CuHg$_{2}$GaS$_{4}$ in I$\bar{4}$2m was studied in r2SCAN+rVV10, where its energy of formation equals -0.4 eV per atom.
Hf$_{3}$ZrN$_{3}$ in I$\bar{4}$3m was studied in DFT-r2SCAN, where its density equals 11.86 g/cm³, its energy above competing phases equals 68 meV/atom, its cohesive energy equals 7.24 eV/atom and its states at Fermi level equals 0.45 per eV per atom.